DFT results

With LDA, we obtain for Al2VTi (I4/mmm, no. 139) (remark: doubtful: it includes the strain energy of another functional's geometry) an energy of formation of -0.31 eV/atom.
With rVV10, we obtain for Ti substituting for V (site 1 of 2) in VSb2Se4 (P-1) (1 in 4) a density of states within about 0.4 eV of the Fermi level of 0.543 states/eV per atom, a spin polarisation near the Fermi level of 57.27 %, a net spin moment of the cell of 10.76 μB and a largest spin moment on one atom of 2.495 μB.
Calculations on Y5RhAu4 (P4/mmm) with r²SCAN yield a density of states within about 0.2 eV of the Fermi level of 0.574 states/eV per atom.
With PBEsol, we obtain for Zn2ZrSc (Fm-3m, no. 225) a volume of 17.9 Å³/atom.
With HSE06, we obtain for cadmium substituting for indium (site 1 of 2) in Al4In2N5As (P3m1, no. 156) (1 out of 6) a calculated gap between filled and empty levels of 0.000 eV.
With r²SCAN, we obtain for nitrogen substituting for phosphorus (6-fold site) in alpha-tungsten diphosphide (1 out of 24) a density of states within about 0.4 eV of the Fermi level of 0.315 states/eV per atom.
Calculations on cadmium diphosphate (P-1, no. 2) with r²SCAN yield a calculated widest gap near the Fermi level of 3.565 eV and a calculated gap between filled and empty levels of 3.565 eV.
Calculations on Pt substituting for Ru in Ru2Co3Cu5 (P-6m2) (16.7% Pt) with r²SCAN yield a density of states within about 0.4 eV of the Fermi level of 0.676 states/eV per atom, a spin polarisation near the Fermi level of -11.98 %, a net spin moment of the cell of 16.21 μB and a largest spin moment on one atom of 1.893 μB.
Calculations on Rb3As2 (C2/c) with PBEsol (remark: without LO-TO splitting) yield a top optical phonon of 259 cm-1.
Calculations on the AlY3Se2 (001) surface (Immm, no. 71) (19.0 Å thick) with PBEsol yield a density of states within about 0.2 eV of the Fermi level of 0.298 states/eV per atom.
With PBEsol, we obtain for Rh4WV (P2/m, no. 10) (remark: doubtful: it relaxed to a cell whose proportions differ from the given one's by over 8%) a calculated band gap of 0.00 eV.
Calculations on gold substituting for tin in fluorite-type Sn2Pt (1 out of 16) with PBEsol yield a density of states within about 0.4 eV of the Fermi level of 0.344 states/eV per atom.
Calculations on the BiPd2Ca2 (010) surface (C2/c, no. 15) (8.5 Å thick) with r²SCAN yield a density of states within about 0.2 eV of the Fermi level of 0.362 states/eV per atom.
Calculations on MnFe2Ni (R-3m) with PBEsol (remark: doubtful) yield a longitudinal speed of sound in a polycrystal of 6.659 km/s, a transverse speed of sound in a polycrystal of 3.873 km/s and an elastic Debye temperature of 587.8 K.
With PBEsol, we obtain for the Al2BP3 (100) surface (Imm2, no. 44) (3.6 Å thick) a calculated smallest direct gap of 1.835 eV.
Calculations on V3Te (Pm-3n) with PET-OMat-S (machine-learned potential) yield a longitudinal speed of sound in a polycrystal of 5.804 km/s, a transverse speed of sound in a polycrystal of 3.248 km/s and an elastic Debye temperature of 438.6 K.